Simulation summary

r2SCAN+rVV10 predicts that In₅As₄P (R3m) has a formation energy of -0.35 eV atom⁻¹.